First-principles data

formula & symmetry & system & functional & remark & result \\
\hline
orthorhombic perovskite SrZrO3 & Pnma, No. 62 & [010] axis strained uniaxially by -2% & DFT (r2SCAN) & - & strain-induced change in total energy 4.545 meV per atom; stress along the uniaxial loading direction (positive for tension) -5.127 GPa \\
4H-Ge & P63/mmc & -1% biaxial strain in the (0001) plane & PW91 & - & strain-induced change in total energy 2.266 meV per atom; average in-plane normal stress (+ tensile, − compressive) -1.504 GPa \\
iron nickel boride (FeNiB) & Ima2, No. 46 & +2.4% uniaxial deformation along [010], cell otherwise fixed & DFT (PBEsol) & doubtful & strain-induced change in total energy 6.123 meV per atom \\
Sr2HfZrO6 & P4/mcc & +1.5% biaxial strain in the (001) plane & DFT (PBE) & - & strain-induced change in total energy 5.187 meV per atom; average in-plane normal stress (+ tensile, − compressive) 4.022 GPa \\
4H-SiC & P63mc, No. 186 & (0001) plane strained biaxially by -1.6% & EDIP (force field) & - & strain-induced change in total energy 8.667 meV per atom; average in-plane normal stress (+ tensile, − compressive) -8.527 GPa \\
PtPdGeSi & Pmc21, No. 26 & +1.6% uniaxial deformation along [001], cell otherwise fixed & MACE-MPA-0 (machine-learned potential) & - & strain-induced change in total energy 2.690 meV per atom; stress along the uniaxial loading direction (positive for tension) 3.322 GPa \\
ordered Ta0.5Nb0.5N & P-6m2, No. 187 & [1-100] axis strained uniaxially by +2.4% & MACE-MPA-0 (machine-learned potential) & - & strain-induced change in total energy 10.33 meV per atom; stress along the uniaxial loading direction (positive for tension) 12.69 GPa \\
Nb6WC2N5 & P3m1, No. 156 & (0001) plane strained biaxially by +0.5% & LAK & doubtful: it includes the strain energy of another functional's geometry & strain-induced change in total energy -9.257 meV per atom \\
In4Ga2P3Sb3 & Cm, No. 8 & (001) plane strained biaxially by -0.8% & LAK & - & strain-induced change in total energy 1.225 meV per atom; average in-plane normal stress (+ tensile, − compressive) -0.814 GPa \\
Zr2GeSiO8 & I-4, No. 82 & [110] axis strained uniaxially by -1.2% & rigid-ion Morse (force field) & - & strain-induced change in total energy 1.710 meV per atom; stress along the uniaxial loading direction (positive for tension) -4.491 GPa \\
Mg2SnGeO6 & R3, No. 146 & sheared by +2.25% between the [1-100] and [0001] axes & rigid-ion Morse (force field) & - & strain-induced change in total energy 0.962 meV per atom; shearing stress (τ) 1.278 GPa \\
CoNi3 intermetallic & R-3m, No. 166 & (0001) plane strained biaxially by -1.5% & EAM (force field) & - & strain-induced change in total energy 6.381 meV per atom; average in-plane normal stress (+ tensile, − compressive) -6.866 GPa \\